Calculated properties

- orthorhombic copper diselenide, (100)-oriented surface, 7.5 Å film: PBEsol E_surf 0.58 J m-2
- ordered CdS0.25Se0.75 (P3m1), bismuth-on-selenium substitution (site 2 of 3), 1 in 12: r²SCAN (remark: doubtful: the moment doesn't fit the electron count, so bands are partly filled on this k-mesh) calculated gap between the highest occupied and lowest unoccupied levels 0.000 eV